Computed values

We ran r²SCAN on a PdSn3Sr(001) slab [I4mm] (top layer Sr, then Sn) and found that its WF is 2.49 eV.